Simulation summary

| formula | space group | system | theory | V/N [Å3/atom] |
|---|---|---|---|---|
| CoPt3Ge4 | Pm | +0.8% biaxial strain in the (010) plane | MACE-MPA-0 (machine-learned potential) | 16.0 |